Calculated properties

formula  space group  theory  screening parameter μ [Å⁻¹]
Cs2CaI4  #139  a fit to the RPA's screening (on r2SCAN's bands)  1.12
Li2CdCl4  #74  a fit to the RPA's screening (on r2SCAN's bands)  1.28